AsFeNiO₅ in C2/c, No. 15 / r2SCAN+U / formation energy: -1.48 eV/atom